Calculated properties

crystal; symmetry; system; functional; remark; result
Hf3Zn3N; Fd-3m; In substituting for Hf, 1 in 12; r²SCAN+SOC; doubtful: it includes the strain energy of another functional's geometry; ΔE_sub 2.35 eV
CdIn2GeAs4; I-42m; (100) surface, 9.0 Å film; GGA-PBEsol; -; calculated band gap Eg 0.31 eV
L12 Au3Cu; -; substitutional hafnium on the gold site, sublattice concentration 1/24; N12; doubtful: it includes the strain energy of another functional's geometry; ΔE_sub -0.93 eV
Hf5Ru4V; No. 123; (110) facet, 9.1 Å thick film; GGA-PBEsol; doubtful; magnetization M 0.04 μ_B/atom
A15 V3Pt; Pm-3n; -; MN12-L; -; N(E) within ~0.4 eV of EF 1.027 states/eV per atom
Ag8TiZr; No. 12; -; r²SCAN; -; "N(E) within ~0.4 eV of EF 0.478 states/eV per atom; modulus of rigidity (Hill average) 33.86 GPa; polycrystalline Young's modulus (Hill) 92.17 GPa; formation energy referenced to the Immm phases of ZrAg4 and TiAg4 1.472 meV/atom; ν_VRH 0.361; longitudinal wave velocity of the polycrystalline aggregate 4.052 km s⁻¹"
Pt3Si; Pnma; (100) surface, 8.3 Å film; HSE; doubtful: it includes the strain energy of another functional's geometry; surface energy per unit area 1.81 J/m2
Cu2S2SiTe2Zn; No. 5; substitutional bromine on the sulfur site, sublattice concentration 1/8; r²SCAN; -; "calculated largest energy gap near the Fermi level 0.418 eV; calculated energy separation between the highest filled and lowest empty states 0.000 eV"
Sr5Ga9; C2/m; neutral Ga vacancy (3-fold site), 42-atom cell, Sr-rich; HSE; doubtful: it includes the strain energy of another functional's geometry; E_form 1.08 eV
Al3FeLa3Si2; No. 157; neutral lanthanum vacancy, supercell size: 27 atoms, reference: pure elements; r²SCAN; doubtful: the cells may be in different spin or electronic states, so their differences needn't come from the stated change; E_form 2.53 eV
K2S4SrZn2; No. 12; neutral potassium vacancy, cell size N_atoms = 27; MS1; -; calculated energy separation between the highest filled and lowest empty states 0.000 eV
GdSn2Zn; No. 129; (101) facet, 11.9 Å thick film; MACE-MPA-0 (machine-learned potential); -; surface energy per unit area 0.74 J/m2